DFT results

A neutral Ag vacancy defect (VAg) (13-fold site) in tetragonal Ag3ScCa2 (P4/mmm) (supercell size: 24 atoms) was studied in PBEsol, where its density of states within about 0.4 eV of the Fermi energy equals 0.784 states/eV per atom.